{"compound": "CsZnP", "space_group": "P6_3/mmc, No. 194", "method": "DD-r²SCANH with spin-orbit coupling", "computed band-gap energy [eV]": 1.3}
{"compound": "CsHoO2", "space_group": "P6_3/mmc, No. 194", "method": "r²SCAN", "remark": "4f levels left out", "computed band-gap energy [eV]": 3.3}
{"compound": "Sc3SiSe2", "space_group": "C2/c, No. 15", "method": "r²SCAN", "computed band-gap energy [eV]": 0.0}
{"compound": "Ba2CuZn", "space_group": "P6_3/mmc, No. 194", "method": "rev-vdW-DF2", "computed band-gap energy [eV]": 0.0}
{"compound": "RbBiZnTe3", "space_group": "Cmcm, No. 63", "method": "HSE06", "computed band-gap energy [eV]": 0.9}
{"compound": "NaO3", "space_group": "Imm2", "method": "HSE06", "computed band-gap energy [eV]": 3.3}
{"compound": "PbBi4Te7", "space_group": "P-3m1", "method": "optB86b-vdW", "computed band-gap energy [eV]": 0.4, "experiment": "band gap = 0.2 eV"}
{"compound": "n = 2 Ruddlesden–Popper Sr3Ti2O7", "method": "DD-r²SCANH with spin-orbit coupling", "computed band-gap energy [eV]": 4.1, "experiment": "band gap = 3.2 eV (layered perovskite)"}
{"compound": "ZrTi2N4", "space_group": "Pnma, No. 62", "method": "HSE06", "computed band-gap energy [eV]": 1.4}
{"compound": "LaScPd", "space_group": "P4/nmm", "method": "r²SCAN", "computed band-gap energy [eV]": 0.0}
{"compound": "Zr3PtC", "space_group": "Cmcm, No. 63", "method": "HSE06", "computed band-gap energy [eV]": 0.0}
{"compound": "HfVAs", "space_group": "Pnma, No. 62", "method": "r²SCAN", "computed band-gap energy [eV]": 0.0}
{"compound": "Ba4PdO6", "space_group": "R-3c, No. 167", "method": "HSEsol", "computed band-gap energy [eV]": 3.0}
{"compound": "Ti4SnO10", "space_group": "P-1, No. 2", "method": "HSE06", "computed band-gap energy [eV]": 3.5}
{"compound": "MgIn2S4", "space_group": "Fd-3m", "method": "DD-RSH-CAM with spin-orbit coupling", "computed band-gap energy [eV]": 3.3}
{"compound": "VCo", "space_group": "Cmmm", "system": "no spin", "method": "r²SCAN", "computed band-gap energy [eV]": 0.0}
{"compound": "KGaSb4", "space_group": "Pnma, No. 62", "method": "HSE06", "computed band-gap energy [eV]": 0.8}
{"compound": "TiV3", "space_group": "P4/nmm", "method": "r²SCAN", "computed band-gap energy [eV]": 0.0}
{"compound": "Ag2HgGeSe2S2", "space_group": "C2, No. 5", "method": "HSE06", "computed band-gap energy [eV]": 0.9}
{"compound": "Ba2ThS4", "space_group": "Pbam", "method": "HSE06", "computed band-gap energy [eV]": 3.4}
{"compound": "MgZnSi2P4", "space_group": "I-4, No. 82", "method": "G0W0 with spin-orbit coupling", "computed band-gap energy [eV]": 2.2}
{"compound": "BiInS2", "space_group": "Pmc2_1, No. 26", "method": "HSE06", "computed band-gap energy [eV]": 0.5}
{"compound": "TlGdSe2", "space_group": "R-3m", "method": "HSE06", "computed band-gap energy [eV]": 1.9}
{"compound": "Ca2HgCdS4", "space_group": "I-42m, No. 121", "method": "HSE06", "computed band-gap energy [eV]": 2.5}